HSE06 gives a complex of interstitial Fe and interstitial H (Fe_i–H_i) in Si (charge +2, spin 3/2, about Cs symmetry, nucleus: Si with 4 Si at 2.34 to 2.36 Å, 4.54 Å from the atom with the most spin) a spin density integrated over the atom's Voronoi cell of 0.010 electrons, a s contribution to the site's PAW-sphere spin magnetisation of 0.001 electrons, a p-orbital spin population in the atom's PAW sphere of 0.004 electrons and a d-orbital spin population in the atom's PAW sphere of 0.001 electrons.

RPBE//rev-vdW-DF2 predicts that the decomposition of adsorbed Al(N(CH3)2)F to adsorbed AlF and N(CH3)2 on the Al/Co termination of CoAl(110) has a forward activation barrier from the adsorbed reactant of 0.70 eV.

CCSD(T)//ωB97X-D3(BJ) predicts that gas-phase MoO2F fragmenting into MoOF and atomic oxygen (remark: not checked against measurements; some of this molecule's thresholds have a large triples correction) has a bond cleavage energy at 0 K of 6.33 eV.

r2SCAN ΔSCF on r2SCAN+rVV10 geometries gives a C atom (in CH3; bonded to 3 H, and to 3 Rh of the surface) of the adsorbed product of the step InMe3 → InMe2* + Me* on bare Rh(111) (coverage 1.01 per nm²) (remark: its lab check passed, but had no case like this; the product may have lower forms) a BE(C 1s) relative to the Fermi edge with single-line experimental calibration of 283.98 eV.